DFT results

| Formula | Symmetry | Case | Theory | Remark | Result |
|---|---|---|---|---|---|
| bare amorphous InGaZnO4 | - | surface O atom (bonded to Ga, and to C of the adsorbate; 0.2 Å below the adsorbate-free surface's top heavy atom) beside intact adsorbed CF2, coverage 0.86 per nm² | r2SCAN+rVV10 | one small patch, and a learned potential made the glass; at best metastable, as a reacted form is lower; a bond of the surface opens | bonded O–Ga distance 1.82 Å; r(O_surf–C_ads) 1.35 Å |
| H-terminated Si(100)-(2×1), one H per surface dimer atom | - | bis(2,4-dimethylpentadienyl)ruthenium adsorbed, 1.18 nm² cell, gas at 10 Pa | transition-state theory on r2SCAN+rVV10 | not checked against measurements; crowded by its periodic images | log10 of the equilibrium fractional coverage by the intact molecule at 250 °C, ignoring reactions -8.8 |
| amorphous SiO2 surface bearing 4.1 OH groups per nm² | - | reaction [C5H9O2]* + Hf(NMe2)4 → NMe2* + [C5H9O2]Hf(NMe2)3 (Hf(NMe2)4 = tetrakis(dimethylamido)hafnium) at a full inhibitor layer of pivalic acid (bound by tBuCOOH + OH* → C5H9O2* + H2O; 2.8 per nm²), 1.45 nm² cell | optB88-vdW//r2SCAN+rVV10 | not checked against measurements; one patch of a glass that a learned potential made; the slab has a lower form | reaction energy from the separated reactants to the adsorbed products -1.78 eV; reaction energy to the fully separated products, referenced to the separated reactants -0.09 eV |
| HfO2 | Pca21 | vacancy of O next to a vacancy of O, in its lowest form at each charge | hybrid DFT (HSE06) | the pair may not be bound; an unsure charge correction; its two charges lie on unlike sites or axes; not checked against measurements | shift per unit pressure of the (+4/+2) defect level measured from the valence band edge, ET − EV -3 meV/GPa; ∂(E_CBM − ε(+4/+2))/∂P 11 meV/GPa |